Task: estimate the transition-state theory on HSE06-D3(BJ)//r2SCAN+rVV10 result for the reaction Mo(CO)6 → Mo(CO)5* + CO on low-cristobalite SiO2(101) carrying 4.9 surface-bound Cl per nm² (cell footprint 1.63 nm², gas pressure set to 10 Pa) (remark: r2SCAN+rVV10 missed its lab check on sticking probabilities).
Answer: log10 of the net rate per site in s⁻¹, ignoring competing reactions (150 °C) -11.1, log10 of the net rate per site in s⁻¹, ignoring competing reactions (250 °C) -8.8, log10 of the net rate per site in s⁻¹, ignoring competing reactions (350 °C) -7.2 and log10 of the net rate per site in s⁻¹, ignoring competing reactions (450 °C) -6.0